1. SbAsO4 (P21/m, monoclinic): DFT-HSE06 calculated Eg^dir 4.92 eV, calculated Eg (with SOC) 4.64 eV
2. Hf5Ga4Pb (Cmcm, orthorhombic): DFT-r2SCAN net magnetic moment μ 0.00 μB/atom